DFT results

crystal & space group & functional & E$_{form}$ [eV/atom] \\
\hline
V-In-Ga compound V$_6$InGa & P4/mmm & DFT (r2SCAN) & -0.14 \\
Sm-Mg-Au-Al compound SmMgAu$_4$Al$_5$ & I$\bar{4}$m2 & DFT-PBEsol & -0.58 \\
W$_4$Ge$_3$ (tungsten germanide) & C2/m & DFT (r2SCAN) & 0.12 \\
Fe$_2$Ta$_2$TiGeC$_3$ & P4/mmm & DFT (r2SCAN) & -0.52 \\
Zn$_2$TeS & Pca2$_1$ & r2SCAN+rVV10 & -0.72 \\
CdIn$_2$S$_4$ (cadmium indium sulfide) & Fd$\bar{3}$m & DFT (r2SCAN) & -0.82 \\
Ba4TiIr2O12 & R-3m & DFT (r2SCAN) & -2.30 \\
Os2Si & C2/m & DFT (r2SCAN) & -0.03 \\
RuV$_2$O$_6$ (ruthenium vanadium oxide) & P2$_1$ & r2SCAN+U & -2.06 \\
Zr$_2$WSe$_7$ (zirconium tungsten selenide) & P2$_1$/m & r2SCAN+rVV10 & -1.07 \\
SnIrO$_4$ (tin iridium oxide) & P2/m & r2SCAN+rVV10 & -1.46 \\
Cu$_5$C$_2$S & P1 & DFT (r2SCAN) & -0.03 \\
Hf-Fe-Co compound Hf$_4$Fe$_7$Co & P$\bar{3}$m1 & DFT (r2SCAN) & -0.25 \\
Ca$_2$Cu$_2$Te$_3$ (calcium copper telluride) & P$\bar{3}$m1 & DFT (r2SCAN) & -1.10 \\
Cd$_4$P$_2$IBr & I$\bar{4}$2m & r2SCAN+rVV10 & -0.38 \\
NiTiMoO$_6$ (nickel titanium molybdenum oxide) & Pna2$_1$ & r2SCAN+U & -2.23 \\